Simulation summary

- ordered Hg0.8Zn0.2S0.4Te0.6 (R3m): r2SCAN+rVV10 mean atomic volume 30 Å³/atom
- MoIrPt (I4mm): PBEsol (remark: without LO-TO splitting) highest optical phonon frequency at Γ 241 1/cm